{"formula": "Zr3Ge2", "sg": "P4/mbm", "case": "hafnium substituting for zirconium (6-fold site), Hf doping level: 16.7%", "xc": "TM", "density of states within about 0.4 eV of the Fermi level [states/eV per atom]": 0.711}
{"formula": "Y2Zr2N3(001) surface", "sg": "C2/m", "case": "d_slab = 16.6 Å", "xc": "DFT-LDA", "remark": "doubtful: it includes the strain energy of another functional's geometry", "surface energy [J/m2]": 1.98}
{"formula": "Ca2Al3Si4", "sg": "P2_1", "case": "lanthanum substituting for calcium (site 1 of 2), 1 of 8 replaced", "xc": "DFT-LDA", "remark": "doubtful: it includes the strain energy of another functional's geometry", "substitution energy [eV]": -0.47}
{"formula": "Cu8Ge", "sg": "I4/mmm", "xc": "HSE", "remark": "doubtful: it includes the strain energy of another functional's geometry", "energy of formation [eV/atom]": 0.00}
{"formula": "Y3Rh2", "sg": "R-3", "xc": "HSE03", "density of states within about 0.4 eV of the Fermi level [states/eV per atom]": 0.599}
{"formula": "Si2N2O", "sg": "Cmc21", "case": "Au substituting for Si, 1 in 16", "xc": "HSE", "lattice constant a [Å]": 8.940, "lattice constant b [Å]": 5.534, "lattice constant c [Å]": 4.872, "mean distance from the doped site to its 4 nearest neighbours [Å]": 2.027, "change in volume per atom [%]": 1.271}
{"formula": "Ba2Mg4GaSn3", "sg": "C222", "case": "zinc substituting for magnesium (site 2 of 3), 1 of 12 replaced", "xc": "r²SCAN", "lattice constant a [Å]": 6.789, "lattice constant b [Å]": 6.858, "lattice constant c [Å]": 12.11, "mean distance from the doped site to its 4 nearest neighbours [Å]": 2.851, "change in volume per atom [%]": -1.167}
{"formula": "HfW2MoSi8", "sg": "Fmmm", "case": "germanium substituting for silicon (next to 1 Mo, 5 Si and 4 W), 1 of 16 replaced", "xc": "HSE", "density of states within about 0.4 eV of the Fermi level [states/eV per atom]": 0.229}
{"formula": "MgBeSe2(010) surface", "sg": "Cm", "case": "d_slab = 7.7 Å", "xc": "HSE", "surface energy [J/m2]": 0.40}
{"formula": "ScNi4Au", "sg": "F-43m", "xc": "optB88-vdW", "density of states within about 0.4 eV of the Fermi level [states/eV per atom]": 1.075}
{"formula": "BaScAuS3", "sg": "Cmcm", "case": "neutral Au-on-S antisite (3-fold site), 36-atom cell", "xc": "GGA-PBEsol", "mean outward shift of the defect site's first shell of neighbours [Å]": 0.021, "largest shift of a host atom [Å]": 0.377}
{"formula": "Zn7S3Te2Se2", "sg": "Imm2", "xc": "MACE-MPA-0 (machine-learned potential)", "shear modulus (Hill average) [GPa]": 24.58, "Young's modulus (Hill average) [GPa]": 63.63, "highest zone-centre vibration of the computed cell [cm⁻¹]": 290.5, "energy of mixing from Zn7S3Te4 and Zn7S3Se4 in the Imm2 structure [meV/atom]": 7.856, "Poisson's ratio (Hill average)": 0.294, "longitudinal speed of sound in a polycrystal [km/s]": 4.176}